AlVO3 (P-1), u: 4.5, j: 0.57, bands: r2scan, kelvin: 600 / r²SCAN+DMFT on the frontier bands at 600 K with U = 4.5 eV and J = 0.57 eV, paramagnetic / paramagnet's gap by DMFT on the frontier bands: 2.12 eV / paramagnet's lasting local moment along one axis by DMFT on the frontier bands: 2 μB